{"compound": "Sn5Ge3Si4", "space_group": "P3m1", "system": "-4.5% uniaxial strain along [1-100], other dimensions held", "method": "HSEsol", "calculated band gap [eV]": 0.00}
{"compound": "chalcopyrite AgGaSe2", "space_group": "I-42d", "system": "-2.4% biaxial strain in the (001) plane", "method": "GGA-PBEsol", "lowest optical phonon at the zone centre (negative if imaginary) [cm⁻¹]": 23.94}
{"compound": "chalcopyrite cadmium silicon phosphide", "system": "on the lattice of CdSiAs2", "method": "GGA-PBEsol", "lowest optical phonon at the zone centre (negative if imaginary) [cm⁻¹]": 68.99}
{"compound": "trigonal ZrVSSe3", "space_group": "P3m1", "method": "LDA", "density of states within about 0.2 eV of the Fermi level [states/eV per atom]": 0.464, "spin polarisation near the Fermi level [%]": 65.09, "largest spin moment on one atom [μB]": 1.181}
{"compound": "cubic AcH2 (actinium dihydride)", "space_group": "Fm-3m", "system": "-1.5% uniaxial strain along [111]", "method": "GGA-PBEsol", "volume [Å³ per atom]": 16.4}
{"compound": "rhombohedral Al3Sc5N8", "space_group": "R-3m", "system": "-4.5% uniaxial strain along [1-100]", "method": "SevenNet-l3i5+D3(BJ) (machine-learned potential)", "energy relative to the unstrained cell [meV/atom]": 22.00, "uniaxial stress, positive in tension [GPa]": -16.43}
{"compound": "rhombohedral Fe2BiScO6", "space_group": "R3", "method": "GGA-PBEsol", "volume [Å³ per atom]": 10.9}
{"compound": "Sn2Se3Te", "system": "2D sheet", "method": "LDA", "remark": "doubtful: it includes the strain energy of another functional's geometry", "energy of formation [eV per atom]": -0.17}
{"compound": "monoclinic Mo2NbHf", "space_group": "P2/m", "method": "SevenNet-l3i5 (machine-learned potential)", "energy of formation [eV per atom]": -0.01}
{"compound": "orthorhombic TiHf3N4", "space_group": "Cmmm", "method": "TPSS", "density of states within about 0.2 eV of the Fermi level [states/eV per atom]": 0.354}
{"compound": "monoclinic WHfS4", "space_group": "C2/m", "method": "rev-vdW-DF2", "energy of formation [eV per atom]": -1.13}
{"compound": "hexagonal Ru3Sc5", "space_group": "P63/mcm", "method": "GGA-PBE", "density of states within about 0.4 eV of the Fermi level [states/eV per atom]": 0.727}